DFT results

Calculations on NaLiZnO2 in P3m1, #156 (-3.6% uniaxial strain parallel to [0001]) with HSEsol yield a calculated minimum vertical band gap of 3.330 eV and an orientationally averaged effective hole mass (harmonic average) of 1.112 m_0.

With WC, we obtain for Sr2CuMn3P4 in P-4m2, #115 a near-Fermi-level density of states (DOS, window half-width ≈ 0.2 eV) of 0.838 states/eV per atom, a spin polarization near EF of -67.47 % and a largest on-site spin moment of 3.902 Bohr magnetons.

Calculations on In2HfSiO7 in Cm (+1.6% uniaxial strain along [001]) with HSE06 yield a calculated E_gap of 4.5 eV.

With vdW-DF2, we obtain for Rb4AgH5 in R-3m, #166 an orientationally averaged effective hole mass (harmonic average) of 1.237 m_0.

Calculations on RbVBr3 in P63/mmc, #194 (-1.5% uniaxial strain parallel to [1-100]) with PBEsol yield a net magnetic moment μ of 0.6 μB/atom.

Calculations on TiMoS2Te2 in P-6m2, #187 with RPA@r2SCAN yield an E_form of -0.7 eV per atom.

With HSE06, we obtain for Pb2SeS3 in Pmc21, #26 a total energy with respect to the Fmm2-ordered phase of -2.218 meV/atom.

With r2SCAN, we obtain for K2Ga2As3 in P21/c (+2.25% uniaxial strain along [100], other dimensions held) an orientationally averaged effective hole mass (harmonic average) of 0.397 m_0, an E_strained − E_unstrained of 3.043 meV/atom and a longitudinal stress in uniaxial tension (+) or compression (−) of 1.614 GPa.

With rVV10, we obtain for C2N2O6S2 in C2/c, #15 (at 3 GPa) (remark: doubtful) an orientationally averaged effective hole mass (harmonic average) of 5.811 m_0.

With r2SCAN+rVV10, we obtain for SrCa3Ni4 in P3m1 a net magnetic moment μ of 0.1 μB/atom.

Calculations on Pb2MgSbP in Cmc21, #36 with PET-OMat-S (machine-learned potential) yield an E_form of -0.1 eV per atom.

Calculations on C18H16N2O4 in P-1, #2 (at 1.5 GPa) with EV93 (remark: doubtful) yield an electron effective mass of 3.14 m_0.

Calculations on GeSi7 in P-4m2, #115 with PET-OMAD-S (machine-learned potential) yield an elastic constant C44 of 61.26 GPa, a Poisson's ratio (Voigt–Reuss–Hill average) of 0.257, a Vickers hardness (empirical model) of 7.449 GPa, an isotropic aggregate VP of 7.405 km s⁻¹, an aggregate shear-wave velocity VS of 4.235 km s⁻¹ and an elastic Debye temperature θD of 513.4 K.

With evGW0@PBEsol, we obtain for B8P6SbAs in Amm2, #38 (-3.6% uniaxial strain parallel to [001]) a calculated E_gap of 1.0 eV.

With OFR2, we obtain for Mn5Au in P-62m, #189 a net magnetic moment μ of 3.1 μB/atom.

With r2SCAN, we obtain for AgPbSeBr in P4/nmm, #129 a near-Fermi-level density of states (DOS, window half-width ≈ 0.2 eV) of 0.162 states/eV per atom.